First-principles data

La2V2B3 in C2/m by PET-OMat-S (machine-learned potential) → ΔEf -0.03 eV per atom
FePdNi in Imm2 by r²SCAN (remark: doubtful: it includes the strain energy of another functional's geometry) → ΔEf -0.08 eV per atom